- hexagonal scandium monoselenide [P6$_3$/mmc]: DFT-PBEsol Debye temperature from elastic wave velocities 389.8 K
- tetragonal CuRh$_2$Pt [I-4m2]: DFT-PBEsol Debye temperature from elastic wave velocities 390.8 K
- orthorhombic HfTi$_2$Os$_3$Al$_6$ [Imm2]: DFT-PBEsol Debye temperature from elastic wave velocities 313.1 K
- ferroselite (iron diselenide): DFT-r2SCAN Debye temperature from elastic wave velocities 485.2 K [expt.: Debye temperature 366 K (calorimetric, near 0 K, from T^3 law)]